| formula | space group | method | shear modulus [GPa] | Young's modulus [GPa] | experiment |
|---|---|---|---|---|---|
| CoGeTeO6 | Cm, no. 8 | r2SCAN+U | 103 | 263 | - |
| Nb5MoTe4 | Cmmm | r2SCAN+rVV10 | 33 | 85 | - |
| Al2O3 | P63/mmc, no. 194 | r2SCAN meta-GGA | 125 | 319 | Al2O3 (R-3c): shear modulus 160 GPa (density 4000 kg/m3, read from graph), Young's modulus 390 GPa (99.5% Al2O3 ceramic) |
| RaSnO3 | P63/mmc, no. 194 | r2SCAN+rVV10 | 83 | 208 | - |
| beta-PbO | - | r2SCAN+rVV10 | 15 | 38 | - |
| Na5Al32Ge4 | P-4m2, no. 115 | r2SCAN+rVV10 | 32 | 80 | - |
| CsLa8Zn4Ge3AsO9 | P21/m | r2SCAN meta-GGA | 42 | 108 | - |
| Ba2Zn(BO3)2 | C2/m, no. 12 | r2SCAN meta-GGA | 35 | 90 | - |
| Cu4Al3Te7 | Cmc21, no. 36 | r2SCAN meta-GGA | 23 | 61 | - |
| rocksalt InTe | - | r2SCAN+rVV10 | 16 | 44 | - |
| RhNbO4 | Cmmm, no. 65 | r2SCAN meta-GGA | 74 | 202 | - |
| Co15IrPt56 | C2/m, no. 12 | r2SCAN meta-GGA | 96 | 255 | - |
| V3O7 | Pmmn, no. 59 | r2SCAN meta-GGA | 39 | 96 | - |
| Hg5Cd12GeSe6S12 | P1, no. 1 | r2SCAN+rVV10 | 15 | 40 | - |
| Ti20SbS36 | P-3m1, no. 164 | r2SCAN meta-GGA | 28 | 69 | - |
| CaMg7Ni2O10 | C2/m, no. 12 | r2SCAN+U+rVV10 | 123 | 297 | - |
| CuGeO3 | C2/m, no. 12 | r2SCAN+U+rVV10 | 41 | 105 | - |
| Hf3N4H2 | R-3m, no. 166 | r2SCAN meta-GGA | 68 | 164 | - |
| Co12Zn3InN3 | Amm2, no. 38 | r2SCAN meta-GGA | 94 | 243 | - |
| Ti2V2O9 | C2/m, no. 12 | r2SCAN meta-GGA | 28 | 71 | - |
| Cs2Ga7Te | R-3m, no. 166 | r2SCAN+rVV10 | 9 | 24 | - |
| Nb4SeS | P4mm, no. 99 | r2SCAN meta-GGA | 45 | 110 | - |
| Mn3Si2O(PO4)6 | R-3c | r2SCAN+U | 62 | 146 | - |
| Fe2Co2GaTe | P-6 | r2SCAN meta-GGA | 38 | 94 | - |